LAK on r2SCAN geometries predicts that a Ga atom (bonded to 6 O; to 5 O without the defect; 2.41 Å from the defect) at interstitial H (charge -1; as a hydroxyl; nearest metals Ga at 2.4 Å, Ga at 2.5 Å, Zn at 2.5 Å, Ga at 2.6 Å and In at 2.7 Å) in amorphous InGaZnO4 generated with a cooling rate of 3 K/ps (remark: such values missed their lab check; a learned potential made the glass; metals trap two of the electrons, and in HSE06 such forms are almost never as stable as charge +1; includes a lasting rearrangement of the glass) has a quadrupole coupling C_Q of ⁷¹Ga of 17.1 MHz. HSE06 on r2SCAN geometries gives a Ga atom (bonded to 4 O at 1.85 to 1.87 Å) in am-Ga2O3 (defect-free, quenched sample 1) (remark: such values missed their lab check; a learned potential made the glass; the sign means little, as η is near 1) a quadrupole coupling C_Q of ⁷¹Ga of 20.4 MHz.